- wurtzite GaN (P63mc), Cd on Ga's site next to Mn on Ga's site, charge 0, spin 3/2, about Cs symmetry, nucleus: Mn with 4 N at 1.79 to 1.94 Å, part of the defect and with the most spin: DD-PBE0 on HSE06 geometries (remark: not checked against measurements; the sign means little, as η is near 1) quadrupole coupling eQVzz/h of ⁵⁵Mn 70.2 MHz